DFT results

| Compound | Symmetry | Method | Remark | Result |
|---|---|---|---|---|
| N1 Nb3 Zn3 | #227 | r2SCAN | - | ε2^inter(3 eV) 17; ε2^inter(5 eV) 9.4 |
| Au1 Ba2 Pd2 | #71 | r2SCAN | - | reflectivity at 450 nm 42 %; reflectivity at 550 nm 41 %; reflectivity at 633 nm 48 %; reflectivity at 650 nm 48 % |
| ordered K0.75Na0.25Si | #14 | r2SCAN | - | modulus of rigidity 10.2 GPa; E-modulus 25.9 GPa; Poisson ratio (ν) 0.26; theoretical density 1.71 g/cm³; modulus of hydrostatic compression 18.3 GPa; universal anisotropy index A^U 0.31 |
| SmCu2Ge2 | I4/mmm | r2SCAN | metallic, and in good metals electrons carry most of the heat | bulk/shear modulus ratio 1.77; longitudinal speed of sound 4.84 km/s; transverse wave speed cT 2.75 km/s; average sound speed v_avg 3.06 km/s; Debye temperature 353 K; lower limit of lattice thermal conductivity 0.87 W/mK |
| Cl6 Rb1 Sn1 V1 | #149 | r²SCAN+U+rVV10 | - | Rb 4p electron count per atom (filled states) 6.0; Rb 4p-band center vs. VBM (occupied states) -10.06 eV; Sn 5s electron count per atom (filled states) 1.9; Sn 5s-band center vs. VBM (occupied states) -4.83 eV; Sn 5p electron count per atom (filled states) 1.3; V 3d electron count per atom (filled states) 3.4 |
| ordered BaBr1.5Cl0.5 | #115 | r²SCAN+rVV10 | - | Ba–Br nearest-neighbor distance 3.25 angstrom; Ba–Cl nearest-neighbor distance 3.25 angstrom |
| C1 Hf4 Te5 | #12 | r2SCAN | - | plasma frequency 2.59 eV; rms Fermi velocity ⟨v_F²⟩^(1/2) 3.72 ×10⁵ m/s; electrical resistivity times electron MFP 29.2 ×10⁻¹⁶ Ω m²; lowest plasma frequency ωp 1.42 eV; maximum plasma energy ħω_p 3.67 eV; best-axis ρλ 15.5 ×10⁻¹⁶ Ω m² |
| Cr4 Pt1 Rh7 | #2 | r2SCAN | - | Cr 3d electron count per atom (filled states) 4.9; mean energy of the filled chromium 3d states measured from the Fermi level -2.06 eV; Rh 4d electron count per atom (filled states) 8.2; mean energy of the filled rhodium 4d states measured from the Fermi level -2.91 eV; Pt 5d electron count per atom (filled states) 8.9; mean energy of the filled platinum 5d states measured from the Fermi level -3.95 eV |
| Ba2 Ca1 Ga3 Pt4 | #115 | r2SCAN | - | electronic DOS at the Fermi energy 0.51 per eV per atom |
| ScRuPdIn | F-43m | r2SCAN | - | electronic DOS at the Fermi energy 0.28 per eV per atom |
| K4 Se4 Th1 | #12 | r²SCAN+rVV10 | - | distance to the convex hull 67 meV atom⁻¹; cohesive energy 3.91 eV atom⁻¹; theoretical density 3.57 g/cm³; formation energy with SOC -1.597 eV atom⁻¹ |
| Ba2GaNpO6 | Fm-3m | r2SCAN | - | magnetisation μ0M 0.16 T |